Computed values

crystal	symmetry	theory	modulus of rigidity (Hill average) [GPa]	E_VRH [GPa]	second-order elastic constant C11 [GPa]	second-order elastic constant C12 [GPa]	second-order elastic constant C13 [GPa]	second-order elastic constant C33 [GPa]
Ca5Ag4Al	P4/mmm	GGA-PBEsol	19.88	51.58	58.26	34.27	34.75	58.01